First-principles data

- W(OH)Cl4(a) → WCl4(a) + OH(a) on the tungsten (110) surface: optB88-vdW//rev-vdW-DF2 (remark: the same calculation in rev-vdW-DF2 missed its lab check) E_a from the adsorbed reactant 0.15 eV
- reaction AlH2(acac)* → AlH(acac)* + H* on Al-terminated θ-CuAl2(001), acac: acetylacetonate: r2SCAN+rVV10//rev-vdW-DF2 (remark: the same calculation in rev-vdW-DF2 missed its lab check; the surface itself rearranges) E_a from the adsorbed reactant 0.83 eV
- decomposition of SiCl2OH* into SiClOH* and Cl* over the Mo/Si-terminated (110) facet of MoSi2 in its tetragonal phase: optB88-vdW//rev-vdW-DF2 (remark: the same calculation in rev-vdW-DF2 missed its lab check; the saddle is mainly another motion than the bond's breaking) E_a from the adsorbed reactant 0.04 eV
- RuH(PF2)(PF3)* → Ru(PF2)(PF3)* + H* on Ru(0001): optB88-vdW//rev-vdW-DF2 (remark: the same calculation in rev-vdW-DF2 missed its lab check) E_a from the adsorbed reactant 0.25 eV
- splitting of surface-bound SiBr2CH3 into surface-bound CH3 and SiBr2 on the Si-terminated (210) face of TiSi (b shortest, a longest): rev-vdW-DF2 (remark: this method missed its lab check) E_a from the adsorbed reactant 1.41 eV
- reaction Pt(acac)* → Pt(CH3C(O)CHC(CH2)O)* + H* on Si-terminated PtSi(011) (axes b < a < c), acac: acetylacetonate: rev-vdW-DF2 (remark: this method missed its lab check; the barrier may be too low, as DFT didn't follow the whole path) E_a from the adsorbed reactant 1.06 eV
- CH3C(CH2)OH* → CH3C(CH)OH* + H* on Ir(111): rev-vdW-DF2 (remark: this method missed its lab check) E_a from the adsorbed reactant 0.55 eV, apparent activation barrier, referenced to the gas-phase reactant -1.03 eV
- the reaction SiHF3* → SiF3* + H* on Mo(321): optB88-vdW//rev-vdW-DF2 (remark: the same calculation in rev-vdW-DF2 missed its lab check; the path may rise further; it probably has a faster way to split; only an estimate, as no saddle converged) E_a from the adsorbed reactant 0.23 eV, apparent activation barrier, referenced to the gas-phase reactant -0.20 eV
- (CH3)3CNH2* decomposition to CH3C(CH3)CH3* and NH2* over the N-terminated (10-11) facet of epsilon-TaN: RPBE//rev-vdW-DF2 (remark: further bonds break past the saddle) E_a from the adsorbed reactant 1.23 eV, apparent activation barrier, referenced to the gas-phase reactant 0.17 eV
- reaction Ti(N(CH3)2)2(CH3)Cl* → Ti(N(CH3)2)2Cl* + CH3* on Al-terminated γ-TiAl(110): RPBE//rev-vdW-DF2 E_a from the adsorbed reactant 0.43 eV
- SiIOC(CH3)(CHC(CH3)(O))(a) → acac(a) + SiI(a) on CoSi (100) with Co/Si termination, acac: acetylacetonate: optB88-vdW//rev-vdW-DF2 (remark: the same calculation in rev-vdW-DF2 missed its lab check; close to its periodic image, so may depend on the cell's size; the saddle has no imaginary mode on a rigid slab; the barrier may be too low, as DFT didn't follow the whole path) E_a from the adsorbed reactant 0.93 eV
- the reaction Ni(iPr-dad)* → Ni(CH3CH(CH3)NCHCHNC(CH3)CH3)* + H* on Al/Ni-terminated NiAl(110), iPr-dad: 1,4-diisopropyl-1,4-diazabutadiene: RPBE//rev-vdW-DF2 E_a from the adsorbed reactant 1.58 eV
- the reaction CH3NC(CH3)NC* → CH2NC(CH3)NC* + H* on Ni(111): optB88-vdW//rev-vdW-DF2 (remark: the same calculation in rev-vdW-DF2 missed its lab check) E_a from the adsorbed reactant 0.89 eV
- Cu(CH3C(O)CHC(CH2)O)(P(CH3)3)* → Cu(P(CH3)3)* + CH3C(O)CHC(CH2)O* on the Cu(111) surface: rev-vdW-DF2 (remark: this method missed its lab check; the top lies below the separated reactants or products) E_a from the adsorbed reactant 0.37 eV
- the reaction CH3N(CH2)CHCHN(CH2)CH3* → CH3N(CH2)CHCN(CH2)CH3* + H* on Ni-terminated δ-Ni2Si(100) (axes b < a < c): RPBE//rev-vdW-DF2 E_a from the adsorbed reactant 1.42 eV
- CH2CCH* decomposition to CH2* + CHC* on an Si-terminated MnP-type RhSi(011) slab with axes labelled so that b < a < c: r2SCAN+rVV10//rev-vdW-DF2 (remark: the same calculation in rev-vdW-DF2 missed its lab check) E_a from the adsorbed reactant 1.78 eV
- SiH3N(CH3)2* → SiH2N(CH3)2* + H* on the Si-terminated TaSi2(10-12) surface: RPBE//rev-vdW-DF2 E_a from the adsorbed reactant 0.13 eV, apparent activation barrier, referenced to the gas-phase reactant -0.38 eV
- the reaction CH3N* → CH3* + N* on Ru/Si-terminated CsCl-type RuSi(110): RPBE//rev-vdW-DF2 E_a from the adsorbed reactant 1.92 eV
- the reaction SiH2I* → SiHI* + H* on Si-terminated C49-TiSi2(021) (axes a < c < b): RPBE//rev-vdW-DF2 E_a from the adsorbed reactant 0.62 eV
- RhO(acac)(ads) → RhO(ads) + acac(ads) on Rh(111), acac: acetylacetonate: optB88-vdW//rev-vdW-DF2 (remark: the same calculation in rev-vdW-DF2 missed its lab check; DFT didn't follow the whole path) E_a from the adsorbed reactant 1.37 eV
- dissociation of adsorbed CH2N into adsorbed HCN and H on the Al/Ir-terminated IrAl(110) surface: RPBE//rev-vdW-DF2 E_a from the adsorbed reactant 1.16 eV
- dissociation of adsorbed AlF3 into adsorbed AlF2 and F on the Al/Rh-terminated RhAl(110) surface: RPBE//rev-vdW-DF2 E_a from the adsorbed reactant 0.62 eV, apparent activation barrier, referenced to the gas-phase reactant -0.73 eV
- HfSi(210) surface reaction CH2NH* → CH2N* + H* (Si-terminated slab, cell edges b < c < a): rev-vdW-DF2 (remark: this method missed its lab check) E_a from the adsorbed reactant 1.01 eV, apparent activation barrier, referenced to the gas-phase reactant -0.87 eV
- the reaction Ni(CH2CHCH)* → Ni* + CH2CHCH* on Ni/Si-terminated NiSi(111): rev-vdW-DF2 (remark: this method missed its lab check; the saddle has no imaginary mode on a rigid slab) E_a from the adsorbed reactant 0.68 eV
- NH dissociation step on Hf/N-terminated HfN(100) (NH(a) → H(a) + N(a)): r2SCAN+rVV10//rev-vdW-DF2 (remark: the same calculation in rev-vdW-DF2 missed its lab check; the program warned about an electronic state) E_a from the adsorbed reactant 2.12 eV
- MoO2(NH2)Br* dissociation to MoO2(NH2)* and Br* on the Mo/N termination of β-Mo2N(001): r2SCAN+rVV10//rev-vdW-DF2 (remark: the same calculation in rev-vdW-DF2 missed its lab check; the top lies below the separated reactants or products) E_a from the adsorbed reactant 0.27 eV
- the reaction AlCpCl* → AlCl* + (Cp)* on Al-terminated Al3Ti(110): optB88-vdW//rev-vdW-DF2 (remark: the same calculation in rev-vdW-DF2 missed its lab check) E_a from the adsorbed reactant 0.59 eV
- process Ti(NH)Br(a) → Ti(HBr)N(a) at the N/Ti-terminated TiN(100) surface: optB88-vdW//rev-vdW-DF2 (remark: the same calculation in rev-vdW-DF2 missed its lab check) E_a from the adsorbed reactant 3.09 eV
- the reaction HCN* → CN* + H* on Al/Sc-terminated Al3Sc(111): r2SCAN+rVV10//rev-vdW-DF2 (remark: the same calculation in rev-vdW-DF2 missed its lab check) E_a from the adsorbed reactant 1.21 eV, apparent activation barrier, referenced to the gas-phase reactant -0.73 eV
- SiH2Cl* → SiHCl* + H* on the Si-terminated NiSi2(111) surface: optB88-vdW//rev-vdW-DF2 (remark: the same calculation in rev-vdW-DF2 missed its lab check) E_a from the adsorbed reactant 0.80 eV
- CNH(ads) → CN(ads) + H(ads) on Si-terminated IrSi(011) (axes b < a < c): r2SCAN+rVV10//rev-vdW-DF2 (remark: the same calculation in rev-vdW-DF2 missed its lab check) E_a from the adsorbed reactant 1.31 eV
- SiCl2CH3* → SiClCH3* + Cl* on the Si-terminated CoSi2(111) surface: r2SCAN+rVV10//rev-vdW-DF2 (remark: the same calculation in rev-vdW-DF2 missed its lab check) E_a from the adsorbed reactant 0.17 eV